{"compound": "Mn2NiPtSb2", "space_group": "I-42d", "method": "DFT (r2SCAN)", "volume [Å³ per atom]": 18.5}
{"compound": "Na2Mn(SO4)F2", "space_group": "P-1", "method": "DFT (r2SCAN)", "volume [Å³ per atom]": 12.6}
{"compound": "UPdPt2", "space_group": "P4/mmm", "method": "r²SCAN+rVV10", "volume [Å³ per atom]": 17.6}
{"compound": "LaAcS3", "space_group": "Pnma", "method": "r²SCAN+rVV10", "calculated band gap [eV]": 1.48}